Simulation summary

Formula & Space group & Case & Theory & Intragranular κ$_{lat}$ along the a axis (grain size 100 nm) [W/m·K] & b-axis κ$_{ph}$ within one 100 nm crystallite [W/m·K] & κ$_L$ ∥ c (within one 100 nm grain) [W/m·K] \\
\hline
ordered Cd$_{0.8}$Zn$_{0.2}$Se & No. 160 & at 300 K & r2SCAN+rVV10 & 2.5 & 2.5 & 1.8 \\